formula, space group, system, functional, remark, γ_surf [J/m2]
hexagonal MnRu3 (10-13), P63/mmc, -, r²SCAN, -, 2.7
hexagonal ScAgIn (11-22), P-62m, -, r²SCAN, -, 1.2
tetragonal VNi15Sn4 (001), P4/mmm, spin-restricted, r²SCAN, -, 1.9
eta-Mo4O11 (001), -, -, r²SCAN, -, 0.6
Cu2CdSnTe4, I-42m, (112) surface, r²SCAN, may be polar, 0.4
orthorhombic Cs2TiS3 (311), Cmcm, -, r2SCAN+rVV10, -, 0.3
MgGa2SnN4, I-4, (110) surface, r²SCAN, may be polar, 2.0
rhombohedral Pt3Te8 (2-1-13), R-3, -, r2SCAN+rVV10, -, 0.5